Li6CS (space group P-6m2) (+3% biaxial strain in the (0001) plane) was studied in DFT-PBEsol, where its density of states within about 0.2 eV of the Fermi level equals 0.101 states/eV per atom, its energy relative to the unstrained cell equals 7.263 meV/atom and its mean in-plane stress, positive in tension equals 3.126 GPa.
HfZr2N3 (space group P-6m2) was studied in WC, where its calculated band gap equals 0.00 eV.